monoclinic ZrO<sub>2</sub>, substitutional Os on the Zr site, charge -3, spin 1/2, about C1 symmetry, nucleus: Zr with 7 O at 2.05 to 2.36 Å, 3.65 Å from the atom with the most spin
functional: DFT-HSE06
remark: hardly checked against measurements for such a metal; this charge is never the stable one; the isotropic part is numerically unsure by about 3 MHz; the isotropic part lacks core polarization
⁹¹Zr hyperfine interaction tensor eigenvalue closest to zero: -4.29 MHz
A(⁹¹Zr) principal value (middle in magnitude): -4.88 MHz
A(⁹¹Zr) principal value (largest in magnitude): -6.61 MHz